DFT results

Task: estimate the GGA-PBEsol result for a CdCu₂SiS₄(100) slab (I-42m, #121) (5.4 Å film).
Answer: electron affinity 4.6 eV

Q: What does HISS+SOC give for a ThCs₂I₆(10-10) slab (P-3m1, #164) (7.2 Å film)?
A: The electron affinity is 2.1 eV.